## PdAu in Cm, #8
PBEsol results
mean distance from Pd to its 12 nearest neighbours: 2.812 Å
mean distance from Au to its 12 nearest neighbours: 2.816 Å

## SrAu₃Zn₂ in P6/mmm, #191
r²SCAN results
density: 11.14 g/cm³
mean distance to the nearest neighbour: 2.771 Å
lattice constant a: 5.825 Å
lattice constant c: 4.103 Å
mean distance from the Au site to its 8 nearest neighbours: 2.783 Å